crystal, symmetry, method, Ti-site bond length averaged over the 14 nearest neighbours [Å]
monoclinic Ti4Mo, C2/m, DFT-r2SCAN, 3.002